First-principles data

When LiF (lithium fluoride) (space group P4_2/mnm) (compare: structure) is calculated with DFT-PBE, the bandgap (GGA-PBE) is 7.46 eV. In the lab, LiF (rock-salt, Fm-3m) shows a band gap of 14.0 eV (approximate).

When BaCaPt (space group Pnma) (compare: mixture) is calculated with DFT-PBE, the bandgap (GGA-PBE) is 0.00 eV.